{"compound": "CdHgZn₂Te₄", "space_group": "#111", "method": "r²SCAN", "CBM effective mass [m0]": 0.07}
{"compound": "TlInSeBr₆", "space_group": "#82", "method": "GGA-PBEsol", "CBM effective mass [m0]": 0.46}
{"compound": "SrCO3", "space_group": "R3m", "method": "r²SCAN", "CBM effective mass [m0]": 0.86}
{"compound": "B₄P₂AsSb", "space_group": "#115", "method": "r²SCAN", "CBM effective mass [m0]": 0.30}
{"compound": "BeGaAlSe₄", "space_group": "#82", "method": "r²SCAN", "CBM effective mass [m0]": 0.22}
{"compound": "lithium metathiogermanate (Li₂GeS₃)", "space_group": "#44", "method": "mBJ", "CBM effective mass [m0]": 0.53}
{"compound": "K2HgSe", "space_group": "Fm-3m", "method": "mBEEF", "CBM effective mass [m0]": 0.44}
{"compound": "BaHN", "space_group": "I4mm", "method": "GGA-PBEsol", "CBM effective mass [m0]": 0.44}